1. diamond cubic silicon (space group Fd3̄m, No. 227), at 3 GPa: DFT (PBEsol) total (electronic + ionic) dielectric constant 13.3; vs measured: Si (diamond, Fd-3m) at ambient pressure: static permittivity 11.7
2. Mg₂TiSnO₆ (space group R3, No. 146): DFT (PBEsol) total (electronic + ionic) dielectric constant 14.8
3. K₈Te₃Se (space group Pm3̄m, No. 221): DFT (PBEsol) total (electronic + ionic) dielectric constant 6.1
4. beryllium molybdate (space group F4̄3m, No. 216): DFT (PBEsol) total (electronic + ionic) dielectric constant 4.4
5. YLuP₂O₈ (space group I4̄m2, No. 119): DFT (PBEsol) total (electronic + ionic) dielectric constant 9.0
6. ScAlN₂ (space group R3̄m, No. 166), [0001], [112̄0] shear strain component = +2.25%: DFT (PBEsol) total (electronic + ionic) dielectric constant 31.7
7. elpasolite cesium silver indium chloride: DFT (PBEsol) (remark: doubtful) total (electronic + ionic) dielectric constant 9.9
8. α-aluminium fluoride (space group R3̄c, No. 167): DFT (PBEsol) total (electronic + ionic) dielectric constant 4.8; vs measured: static permittivity 6
9. Li₈Te₃S (space group Pm3̄m, No. 221): DFT (PBEsol) total (electronic + ionic) dielectric constant 8.5
10. MgAl₂GeN₄ (space group I4̄, No. 82): DFT (PBEsol) total (electronic + ionic) dielectric constant 8.8
11. ScGaAlN₃ (space group P3m1, No. 156): DFT (PBEsol) total (electronic + ionic) dielectric constant 38.2
12. Ca3Ga3SnGe2H3 (space group R3): DFT (PBEsol) (remark: doubtful) total (electronic + ionic) dielectric constant 26.0
13. YScN₂ (space group P3m1, No. 156): DFT (PBEsol) total (electronic + ionic) dielectric constant 16.7
14. lithium antimonide (space group Fm3̄m, No. 225): DFT (PBEsol) total (electronic + ionic) dielectric constant 21.0
15. LiBaBi (space group P6₃/mmc, No. 194): DFT (PBEsol) (remark: doubtful) total (electronic + ionic) dielectric constant 31.2
16. AlBP₂ (space group P3m1, No. 156): DFT (PBEsol) (remark: doubtful) total (electronic + ionic) dielectric constant 11.1